Calculated properties

thermal ALD of Ir on Ir(211) from Ir(acac)3, then HCOOH, doses: 10 Pa for 2 s then 100 Pa for 10 s, with 5 s purges, acac: acetylacetonate
functional: a mean-field microkinetic model on rev-vdW-DF2 (worse than guessing on published processes)
remark: this model missed its lab check; every site acts as a step edge in the model; the model has no sink for the precursor's carbon, so any that stays limits growth; self-limited growth
net Ir gain per ALD cycle at a substrate temperature of 400 °C: 0.89 atoms/nm²